Simulation summary

| compound | symmetry | system | functional | remark | result |
|---|---|---|---|---|---|
| Ta-Al-W compound Ta₄AlW₅ | No. 123 | - | r2SCAN | - | D_calc 16.78 g/cm³; average nearest-neighbor distance 2.768 Å; lattice parameter along the a axis 3.277 Å; lattice parameter c 15.39 Å; ⟨d⟩ from the Al site to its 8 NNs 2.686 Å |
| HfMnCoRh | F-43m | - | r2SCAN | - | D_calc 11.02 g/cm³; average nearest-neighbor distance 2.685 Å; lattice parameter along the a axis 6.200 Å; ⟨d⟩ from the Co site to its 8 NNs 2.685 Å |
| NaInSe2 | I-42d | - | PBEsol | - | D_calc 4.099 g/cm³; average nearest-neighbor distance 2.659 Å; lattice parameter along the a axis 6.766 Å; lattice parameter c 10.47 Å; ⟨d⟩ from the In site to its 4 NNs 2.585 Å |
| Ca₂SbI | No. 166 | - | r2SCAN | - | D_calc 3.894 g/cm³; average nearest-neighbor distance 3.189 Å; lattice parameter along the a axis 4.634 Å; lattice parameter c 22.62 Å; ⟨d⟩ from the Ca site to its 6 NNs 3.284 Å |
| CsCl-type MnPd | - | (110) in-plane biaxial strain of +1% | r2SCAN | not the ground state | D_calc 8.831 g/cm³; average nearest-neighbor distance 2.682 Å; distance from palladium to the closest atom in its first coordination shell 2.682 Å; maximum first-shell bond length around palladium 2.721 Å; perpendicular strain ε⊥ along the (110) normal -1.176 % |
| HfCu₃SeS₃ | No. 160 | - | r2SCAN | - | D_calc 5.224 g/cm³; average nearest-neighbor distance 2.387 Å; lattice parameter along the a axis 7.898 Å; lattice parameter c 9.609 Å; average bond length from S to its 4 closest atoms 2.375 Å; average bond length from Se to its 4 closest atoms 2.524 Å |
| Ni₂S (nickel sulfide) | No. 63 | - | r²SCAN+rVV10 | - | D_calc 5.890 g/cm³; average nearest-neighbor distance 2.152 Å; lattice parameter along the a axis 3.492 Å; cell length b 13.55 Å; lattice parameter c 3.561 Å; ⟨d⟩ from the S site to its 4 NNs 2.156 Å |
| LiBC | No. 187 | - | PBEsol | - | D_calc 2.170 g/cm³; average nearest-neighbor distance 1.841 Å; lattice parameter along the a axis 2.737 Å; lattice parameter c 3.511 Å; ⟨d⟩ from the Li site to its 18 NNs 2.487 Å |
| SrHfF₆ (strontium hafnium fluoride) | No. 166 | - | r2SCAN | - | D_calc 5.607 g/cm³; average nearest-neighbor distance 2.077 Å; lattice parameter along the a axis 7.274 Å; lattice parameter c 7.371 Å; min. NN distance for Hf 1.997 Å |
| InNbO₄ (indium niobium oxide) | No. 63 | - | r2SCAN | - | D_calc 5.089 g/cm³; average nearest-neighbor distance 1.889 Å; lattice parameter along the a axis 6.006 Å; cell length b 8.877 Å; lattice parameter c 6.652 Å; ⟨d⟩ from the In site to its 6 NNs 2.171 Å |
| In4NAs2P | P3m1 | - | r2SCAN | - | D_calc 5.574 g/cm³; average nearest-neighbor distance 2.439 Å; lattice parameter along the a axis 4.089 Å; lattice parameter c 13.46 Å; ⟨d⟩ from the P site to its 4 NNs 2.533 Å |
| HgZn5S3Te3 | P3m1 | - | r2SCAN | - | D_calc 5.581 g/cm³; average nearest-neighbor distance 2.456 Å; lattice parameter along the a axis 4.102 Å; lattice parameter c 20.55 Å; ⟨d⟩ from the Hg site to its 4 NNs 2.703 Å |
| ScCu4In | F-43m | +2.4% uniaxial strain along [001] | r2SCAN | - | D_calc 7.891 g/cm³; average nearest-neighbor distance 2.603 Å; distance from indium to the closest atom in its first coordination shell 2.892 Å; maximum first-shell bond length around indium 3.048 Å; mean transverse normal strain -0.699 % |
| Tl₄InBr₃I₂ | No. 12 | - | r2SCAN | - | D_calc 5.948 g/cm³; average nearest-neighbor distance 3.285 Å; lattice parameter along the a axis 17.15 Å; cell length b 4.709 Å; lattice parameter c 12.22 Å; β (conventional cell) 126.2 deg |
| Mg-La-Cu compound MgLaCu₂ | No. 166 | - | r2SCAN | - | D_calc 5.764 g/cm³; average nearest-neighbor distance 2.726 Å; lattice parameter along the a axis 4.544 Å; lattice parameter c 14.03 Å; ⟨d⟩ from the Cu site to its 10 NNs 2.896 Å |
| Cs₂Li₄BrCl₅ | No. 121 | - | HSE06 | - | D_calc 2.883 g/cm³; average nearest-neighbor distance 2.603 Å; lattice parameter along the a axis 5.751 Å; lattice parameter c 19.18 Å; average bond length from Br to its 2 closest atoms 2.520 Å; average bond length from Cl to its 2 closest atoms 2.435 Å |